{"formula": "YAlN2", "sg": "R-3m", "xc": "DFT (PBE)", "E_f [eV atom⁻¹]": -1.3}
{"formula": "ScGe2SbSe5", "sg": "P3m1", "xc": "DFT-LDA", "E_f [eV atom⁻¹]": -0.6}
{"formula": "tetragonal LaCd₄", "sg": "I4/mmm, no. 139", "xc": "DFT (PBEsol)", "E_f [eV atom⁻¹]": -0.3}
{"formula": "orthorhombic titanium monosilicide (TiSi)", "sg": "Cmmm, no. 65", "xc": "PET-OMat-S (machine-learned potential)", "E_f [eV atom⁻¹]": -0.5, "lab value": "TiSi (Pnma): formation enthalpy = -39.2 kcal/mol (298 K)"}